| Formula | Method | Remark | Reaction energy without zero-point or thermal corrections [eV] | Gibbs reaction energy at 200 °C, all gases at 1 bar each [eV] | Gibbs reaction energy at 300 °C, all gases at 1 bar each [eV] | Gibbs reaction energy at 400 °C, all gases at 1 bar each [eV] |
|---|---|---|---|---|---|---|
| formation of solid molybdenum from MoCl4(g) and 4/3 (CH3)3CNH2(g) with evolution of 4/3 CH3C(CH2)CH3(g), 2/3 N2(g) and 4 HCl(g) | r²SCAN+rVV10//rev-vdW-DF2 | this method missed its lab check, putting depositions too far uphill | 3.19 | 0.31 | -0.18 | -0.68 |